DFT results

Within r2SCAN molecular dynamics, a recoiling N atom in AlN in P63mc (wurtzite structure, bonded to 4 Al, 192-atom cell at 0 K, kicked along [-0.37 1 -0.63 0.32], 20° from pointing at a bonded neighbour, on a line that passes 0.7 Å from the Al atom 1.8 Å ahead) is found to have a highest kinetic energy reached by any atom except the primary knock-on atom after a recoil of 11.9 eV of 4.6 eV, a highest kinetic energy reached by any atom except the primary knock-on atom after a recoil of 17.2 eV of 6.9 eV, a highest kinetic energy reached by any atom except the primary knock-on atom after a recoil of 20.6 eV of 8.4 eV, a highest kinetic energy reached by any atom except the primary knock-on atom after a recoil of 24.8 eV of 10.1 eV, a highest kinetic energy reached by any atom except the primary knock-on atom after a recoil of 29.7 eV of 12.1 eV and a highest kinetic energy reached by any atom except the primary knock-on atom after a recoil of 35.7 eV of 14.3 eV.
the gas-phase dissociative electron attachment e⁻ + Pd(allyl)H → Pd(allyl)⁻ (rearranged) + H was studied in CCSD(T)//ωB97X-D3(BJ) (remark: not checked against measurements), where its reaction threshold energy from thermochemistry at 0 K equals 1.79 eV.
A surface Zr atom (bonded to 6 O, and to Cl of the adsorbate; 1.0 Å below the adsorbate-free surface's top heavy atom; one of 2 alike) beside intact adsorbed MoO2Cl2 on clean (1̄11) face of ZrO₂ in the monoclinic phase (areal coverage of 0.75 per square nanometer) was studied in PBEsol ΔSCF on r2SCAN+rVV10 geometries (remark: its lab check passed, but had no case like this; its calibration, in a metal, may not carry over; at best metastable, as a reacted form is lower; less sure for a transition metal in a compound), where its zirconium 3d5/2 ionisation energy referred to the adsorbate-free surface's vacuum level after calibration against a single measured line equals 186.46 eV.
the aqueous conversion of Si(OH)₂(NH₂)(NHSiH₃) and H₃PO₄ into SiH₃(NH₂) and Si(OH)₂(NH₂)(OP(O)(OH)₂) (1 molar in pure water, molecules treated as undissociated, explicit solvent omitted) was studied in ωB97M-V/C-PCM//B3LYP-D4 (remark: checked against only a few measurements), where its ΔrG(25 °C) equals -39.1 kJ mol⁻¹.
a short-circuited metal-ferroelectric-metal capacitor with (001)-oriented Pca21 ZrO₂ and CoAl(110) electrodes (monodomain ferroelectric 8 cation layers thick, CsCl-phase CoAl strained to be commensurate with it, sharp interfaces, zero of polarization at cubic fluorite) was studied in r2SCAN+rVV10 (remark: not checked against measurements; the electrode is strained by up to 6.5%; sensitive to spin), where its out-of-plane electric field Ez inside the film (negative if antiparallel to P) equals 4.4 MV/cm.
An O atom (bonded to 1 H at 0.98 Å and 2 Zn at 1.93 to 1.97 Å; bonded to the added H; 1.2 Å into the amorphous InGaZn4O7 from the interface) at Si on Zn's site with added H (charge +1; 2.6 Å into the amorphous InGaZn4O7 from the interface) in a stack of Al₂O₃ on InGaZn₄O₇ (both amorphous) was studied in r2SCAN ΔSCF on HSE06 geometries (remark: atoms' shifts narrowly missed their lab check; one small model of the interface; includes a wider rearrangement of the stack), where its O 1s core-level shift relative to the same atom in the defect-free structure equals 1.70 eV.
Within B3LYP-D4/C-PCM, the first transition state in the aqueous oxidation of the Ge-Si bond of GeH(SiH3)F-SiH3 (a cluster model of SiGe) by H2O2 (3 further explicit waters, etchant at 1 mol/L, multistep oxidation; at this point: Si-O forms and 2 H transfers) is found to have a germanium–silicon separation along the bond to the leaving group of 2.613 Å and an absolute value of the imaginary frequency of 499 1/cm.
Within LAK on r2SCAN geometries, an O atom (bonded to 3 In and 1 Zn; 3.26 Å from the defect) at interstitial H (charge -1; as a hydroxyl; nearest metals Zn at 2.1 Å, Zn at 2.3 Å, Ga at 2.3 Å, In at 2.7 Å and In at 3.0 Å) in a-InGaZnO (In:Ga:Zn = 2:1:1) (remark: such values missed their lab check; a learned potential made the glass; it may ionize in a larger cell; metals trap two of the electrons, and in HSE06 such forms are almost never as stable as charge +1) is found to have a ¹⁷O quadrupolar coupling constant C_Q of 3.50 MHz.
Within LAK on r2SCAN geometries, a Ga atom (bonded to 4 O; to 5 O without the defect; 2.07 Å from the defect) at an O vacancy holding one H (charge +1; as H on metal; the missing O was bonded to 3 Ga and 1 Zn; nearest metals Ga at 2.1 Å, Zn at 2.2 Å, Ga at 2.4 Å, Ga at 2.5 Å and Ga at 3.1 Å) in a-InGaZnO₄ at a low density of 5.53 g/cm³ (remark: such values missed their lab check; a learned potential made the glass; the structure isn't a minimum in HSE06) is found to have a ⁷¹Ga quadrupole coupling constant (C_Q) of -11.6 MHz.
Within DD-PBE0 on HSE06 geometries, an arsenic-on-aluminum substitution in α-aluminum oxide (charge -1, spin 1/2, about C3 symmetry, nucleus: O with 3 Al at 1.79 to 1.89 Å, 2.59 Å from the atom with the most spin, mean of 3 alike) is found to have an isotropic part of the ¹⁷O hyperfine tensor of -29.6 MHz, an anisotropic ¹⁷O hyperfine coupling constant b (A∥ = a + 2b) of -5.85 MHz, a ¹⁷O quadrupole coupling constant of 2.94 MHz and a net spin within the atom's Voronoi cell of 0.042 electrons.
the gas-phase abstraction WO2Cl2 + H → WO2Cl + HCl was studied in transition-state theory with Eckart tunneling on ωB97M-V//ωB97X-D3(BJ) (remark: not checked against measurements; strong spin-orbit coupling is left out), where its log10 of the high-pressure-limit rate constant (cm³ molecule⁻¹ s⁻¹) at 100 °C equals -12.4, its log10 of the high-pressure-limit rate constant (cm³ molecule⁻¹ s⁻¹) at 200 °C equals -12.0, its log10 of the high-pressure-limit rate constant (cm³ molecule⁻¹ s⁻¹) at 300 °C equals -11.7 and its log10 of the high-pressure-limit rate constant (cm³ molecule⁻¹ s⁻¹) at 400 °C equals -11.5.
Within r2SCAN+rVV10, adsorbed N₂ on fluorinated monoclinic-phase HfO₂(001) with a bridging F density of 7.6 nm⁻² (0.95 intact molecules per nm²) (remark: one of several forms of this termination; the surface is metastable, as it has a lower form) is found to have an adsorbate net charge from Bader analysis of 0.02 e and a vacuum energy level shift on adsorption of -0.28 eV.
The reaction O-H* + Ru(C6H6)(chd) → O-Ru(C6H6)(chd·H)* (Ru(C6H6)(chd) = (benzene)(1,3-cyclohexadiene)ruthenium) at a full inhibitor layer of (dimethylamino)trimethylsilane (bound by SiMe3(NMe2) + H* → SiC3H9* + C2H7N; 0.7 per nm²) on methylated amorphous SiO₂ with 2.8 Si-CH₃/nm² and 1.4 OH/nm² (model of SiOCH) (1.45 nm² supercell) was studied in r2SCAN+rVV10 (remark: one patch of a glass that a learned potential made; the slab may have a lower form), where its transition-state Bader charge of the reacting O atom equals -1.43 e, its transition-state Bader charge of the reacting H atom equals 0.48 e, its transition-state Bader charge of the reacting Ru atom equals 0.81 e and its transition-state Bader charge of the reacting C atom equals -0.16 e.
the aqueous cleavage of the Si-H bond of SiH(GeH3)F-H (a cluster model of SiGe) by HF2⁻ (3 further explicit waters, etchant at 1 mol/L, associative path) was studied in ωB97M-V/SMD//B3LYP-D4 (remark: this method missed its lab check), where its gas-phase electronic contribution to ΔG‡ at 25 °C equals -33.6 kJ mol⁻¹, its continuum solvation contribution to ΔG‡ at 25 °C equals 40.8 kJ mol⁻¹, its ZPE part of the Gibbs barrier (25 °C) equals 1.3 kJ mol⁻¹, its thermal enthalpy contribution to the Gibbs free energy of activation at 25 °C equals 2.1 kJ mol⁻¹ and its entropy term (-TΔS) of the free energy barrier at 25 °C equals 46.9 kJ mol⁻¹.
Within harmonic transition-state theory on r2SCAN+rVV10//rev-vdW-DF2, the reaction TaCpN(CO)* → TaCpN* + CO* on N-terminated ε-TaN(10-11) (remark: the same calculation in rev-vdW-DF2 missed its lab check on barriers) is found to have a lg(k_fwd/s⁻¹) at 200 °C of 5.9, a lg(k_fwd/s⁻¹) at 300 °C of 7.2, a lg(k_fwd/s⁻¹) at 400 °C of 8.0 and a log10 kb (s⁻¹ per site, unit coverages) at 300 °C of 7.8.
Within PBE0-D3(BJ) on r2SCAN+rVV10 geometries, the reaction Si-C + H2 → Si-H + H-C of one molecule with one Si-C bond in SiCO glass without hydrogen (carbon content 9 at.%, represented by Si₄₂C₁₀O₆₄) (one representative site: d(Si–C) = 1.89 Å, attacked Si neighbors 2 O + 2 C, leaving C neighbors 4 Si, ∠Si–C–Si = 84°, 103°, 112° from this bond) (remark: barely checked against measurements; the glass is a bond-switching model; other bonds change too; probably about 0.2 eV too low, to judge by coupled cluster on molecules) is found to have a barrier height ΔE‡ relative to the infinitely separated molecule and glass of 3.02 eV and an E_act with respect to the molecule's most favorable state next to the bond of 2.81 eV.